According to HSE06 (partly with r2SCAN force constants) + T-matrix and Boltzmann transport, Mn at the Zn position in zinc(II) oxide (defect conc. 1E20/cm³, zero charge, 5 unpaired e⁻, directional avg.) (remark: the same calculation in r2SCAN missed its lab check; leaves out scattering by the defect's spin or reorientation) has a phonon thermal conductivity at 300 K with mean free paths limited to 20 nm by boundary scattering of 10.8 W m⁻¹ K⁻¹, a phonon thermal conductivity at 300 K with mean free paths limited to 100 nm by boundary scattering of 22.0 W m⁻¹ K⁻¹ and a phonon thermal conductivity at 300 K with mean free paths limited to 1000 nm by boundary scattering of 38.2 W m⁻¹ K⁻¹. According to HSE06 (partly with r2SCAN force constants) + T-matrix and Boltzmann transport, Ni at the Al position in aluminum nitride (1×10²⁰ defects per cm³ in the -2 charge state, 1 unpaired spin each, without phonon-carrier scattering, isotropic average) (remark: the same calculation in r2SCAN missed its lab check on dopants that give free carriers; the defect's scattering is probably a little low; leaves out scattering by the defect's spin or reorientation; rough, as an atom is too loosely held to be harmonic) has a κ_lat at 300 K with the defect modeled as a pure force-constant perturbation of 139 W m⁻¹ K⁻¹. According to PBEsol (partly with r2SCAN force constants) + T-matrix and Boltzmann transport, the Al interstitial in indium gallium zinc oxide (R3m) (ordered approximant, 1e20 defects/cc, each with charge +3, excl. free-carrier scattering, directional avg.) (remark: the same calculation in r2SCAN missed its lab check on dopants that give free carriers; the defect's scattering is probably a little low; the real, disordered material conducts heat much less well) has a phonon thermal conductivity at 300 K with mean free paths limited to 20 nm by boundary scattering of 3.96 W m⁻¹ K⁻¹, a phonon thermal conductivity at 300 K with mean free paths limited to 100 nm by boundary scattering of 5.95 W m⁻¹ K⁻¹ and a phonon thermal conductivity at 300 K with mean free paths limited to 1000 nm by boundary scattering of 9.27 W m⁻¹ K⁻¹. According to r2SCAN + T-matrix and Boltzmann transport, the Cu interstitial in alpha-aluminium oxide (orientation-averaged, net charge +2 e, 1 unpaired e⁻, free-carrier scattering not included) (remark: this method missed its lab check on dopants that give free carriers; the defect's scattering is probably a little low; leaves out scattering by the defect's spin or reorientation) has a lattice contribution to the thermal conductivity at 300 K with 1 × 10¹⁷ defects per cm³ of 39.5 W m⁻¹ K⁻¹, a kL (300 K, defect conc. 1e18 cm⁻³) of 39.1 W m⁻¹ K⁻¹, a phonon thermal conductivity at 300 K and a defect density of 1 × 10¹⁹ cm⁻³ of 36.0 W m⁻¹ K⁻¹, a 300 K lattice thermal conductivity at a defect density of 1E20 cm-3 of 23.6 W m⁻¹ K⁻¹ and a kL (300 K, defect conc. 1e21 cm⁻³) of 9.08 W m⁻¹ K⁻¹. At the HSE06 (partly with r2SCAN force constants) + T-matrix and Boltzmann transport level, Ni at the Hf position in monoclinic hafnium dioxide (charge state -2, 2 unpaired electrons, free-carrier scattering neglected, defect concentration 1 × 10²⁰ cm⁻³, directionally averaged) (remark: the same calculation in r2SCAN missed its lab check on dopants that give free carriers; the defect's scattering is probably a little low; leaves out scattering by the defect's spin or reorientation; the host's anharmonic force constants fit less well than usual) shows a phonon thermal conductivity at 300 K with mean free paths limited to 20 nm by boundary scattering of 4.81 W m⁻¹ K⁻¹, a phonon thermal conductivity at 300 K with mean free paths limited to 100 nm by boundary scattering of 7.21 W m⁻¹ K⁻¹ and a phonon thermal conductivity at 300 K with mean free paths limited to 1000 nm by boundary scattering of 9.94 W m⁻¹ K⁻¹. At the PBEsol (partly with r2SCAN force constants) + T-matrix and Boltzmann transport level, the As interstitial in gallium(III) nitride (defect charge +3, conc. 1E20 cm-3, w/o free-carrier scattering, directional avg.) (remark: the same calculation in r2SCAN missed its lab check on dopants that give free carriers; the defect's scattering is probably a little low; rough, as an atom is too loosely held to be harmonic) shows a phonon thermal conductivity at 300 K including only the defect's force-constant perturbation and not its mass of 59.9 W m⁻¹ K⁻¹. At the r2SCAN + T-matrix and Boltzmann transport level, Ta on C's site in 4H-SiC (P63mc) (4H polytype, quasi-cubic (k) C site, charge +2, 1 unpaired electron, Ta relaxed off the site, no free-carrier scattering, averaged over directions) (remark: this method missed its lab check on dopants that give free carriers; the defect's scattering is probably a little low; leaves out scattering by the defect's spin or reorientation; rough, as it's largely extrapolated to long waves) shows a kL (300 K, defect conc. 1e21 cm⁻³) of 27.8 W m⁻¹ K⁻¹. According to HSE06 (partly with r2SCAN force constants) + T-matrix and Boltzmann transport, the Co interstitial in gallium(III) arsenide (charge state +1, 2 unpaired electrons, free-carrier scattering neglected, defect concentration 1 × 10²⁰ cm⁻³) (remark: the same calculation in r2SCAN missed its lab check on dopants that give free carriers; the defect's scattering is probably a little low; leaves out scattering by the defect's spin or reorientation) has a phonon thermal conductivity at 300 K including only the defect's force-constant perturbation and not its mass of 39.5 W m⁻¹ K⁻¹. According to HSE06 (partly with r2SCAN force constants) + T-matrix and Boltzmann transport, La at the In position in bixbyite indium sesquioxide (Ia3̄) (In site with C2 symmetry, charge state +2, free-carrier scattering neglected) (remark: the same calculation in r2SCAN missed its lab check on dopants that give free carriers; the defect's scattering is probably a little low; rough, as it's largely extrapolated to long waves) has a kL (300 K, defect conc. 1e21 cm⁻³) of 4.16 W m⁻¹ K⁻¹. According to PBEsol (partly with r2SCAN force constants) + T-matrix and Boltzmann transport, Ru on Al's site in zinc-blende AlP (F-43m) (charge +1, no free-carrier scattering, 1e20 defects/cm³) (remark: the same calculation in r2SCAN missed its lab check on dopants that give free carriers; the defect's scattering is probably a little low) has a phonon thermal conductivity at 300 K with mean free paths limited to 20 nm by boundary scattering of 9.20 W m⁻¹ K⁻¹, a phonon thermal conductivity at 300 K with mean free paths limited to 100 nm by boundary scattering of 17.3 W m⁻¹ K⁻¹ and a phonon thermal conductivity at 300 K with mean free paths limited to 1000 nm by boundary scattering of 28.1 W m⁻¹ K⁻¹. At the PBEsol (partly with r2SCAN force constants) + T-matrix and Boltzmann transport level, Ta at a substitutional site in germanium (relaxed off-site Ta, interstitial–vacancy-like configuration, defect charge +1, excluding scattering by free electrons and holes) (remark: the same calculation in r2SCAN missed its lab check on dopants that give free carriers; rough, as it's largely extrapolated to long waves; from a small supercell, whose images affect the defect strongly; the host's gap nearly or wholly closes in this functional; the force constants are rough; sensitive to a small gap between the defect's levels) shows a kL (300 K, defect conc. 1e21 cm⁻³) of 6.93 W m⁻¹ K⁻¹. According to r2SCAN + T-matrix and Boltzmann transport, the Fe interstitial in zincblende Ge₀.₅Si₀.₅ (ordered cell, 1 × 10²⁰ defects per cm³, each with charge +1 and 3 unpaired electrons, no phonon scattering by free carriers) (remark: this method missed its lab check on dopants that give free carriers; leaves out scattering by the defect's spin or reorientation; rough, as its electronic state depends on the k-points; the real, disordered material conducts heat much less well) has a phonon thermal conductivity at 300 K including only the defect's force-constant perturbation and not its mass of 77.0 W m⁻¹ K⁻¹. At the PBEsol (partly with r2SCAN force constants) + T-matrix and Boltzmann transport level, B on In's site in wurtzite InN (P63mc) (charge +1, 1 unpaired electron, B relaxed off the site, no free-carrier scattering, 1e20 defects/cm³, averaged over directions) (remark: the same calculation in r2SCAN missed its lab check on dopants that give free carriers; the defect's scattering is probably a little low; leaves out scattering by the defect's spin or reorientation; from a small supercell, whose images affect the defect strongly; the host's gap nearly or wholly closes in this functional; sensitive to a small gap between the defect's levels) shows a phonon thermal conductivity at 300 K with mean free paths limited to 20 nm by boundary scattering of 8.24 W m⁻¹ K⁻¹, a phonon thermal conductivity at 300 K with mean free paths limited to 100 nm by boundary scattering of 15.5 W m⁻¹ K⁻¹ and a phonon thermal conductivity at 300 K with mean free paths limited to 1000 nm by boundary scattering of 26.3 W m⁻¹ K⁻¹. At the PBEsol (partly with r2SCAN force constants) + T-matrix and Boltzmann transport level, the Ni interstitial in monoclinic zirconium oxide (P2₁/c) (direction-averaged, defect charge +2, carrier-phonon scattering not included) (remark: the same calculation in r2SCAN missed its lab check on dopants that give free carriers; the defect's scattering is probably a little low; the host's anharmonic force constants fit less well than usual) shows a lattice contribution to the thermal conductivity at 300 K with 1 × 10¹⁷ defects per cm³ of 10.7 W m⁻¹ K⁻¹, a kL (300 K, defect conc. 1e18 cm⁻³) of 10.7 W m⁻¹ K⁻¹, a phonon thermal conductivity at 300 K and a defect density of 1 × 10¹⁹ cm⁻³ of 10.6 W m⁻¹ K⁻¹, a 300 K lattice thermal conductivity at a defect density of 1E20 cm-3 of 9.41 W m⁻¹ K⁻¹ and a kL (300 K, defect conc. 1e21 cm⁻³) of 5.72 W m⁻¹ K⁻¹. At the HSE06 (partly with r2SCAN force constants) + T-matrix and Boltzmann transport level, interstitial Mg in zinc-blende InAs (F-43m) (charge +2, no free-carrier scattering, 1e20 defects/cm³) (remark: the same calculation in r2SCAN missed its lab check on dopants that give free carriers; the defect's scattering is probably a little low) shows a phonon thermal conductivity at 300 K including only the defect's force-constant perturbation and not its mass of 19.2 W m⁻¹ K⁻¹. According to r2SCAN + T-matrix and Boltzmann transport, the Fe interstitial in zincblende boron nitride (1 × 10²⁰ cm⁻³ defects in the -1 charge state, 1 unpaired electron each, excluding scattering by free carriers) (remark: this method missed its lab check on dopants that give free carriers; the defect's scattering is probably a little low; leaves out scattering by the defect's spin or reorientation; may not be converged in the phonon mesh) has a phonon thermal conductivity at 300 K including only the defect's force-constant perturbation and not its mass of 279 W m⁻¹ K⁻¹.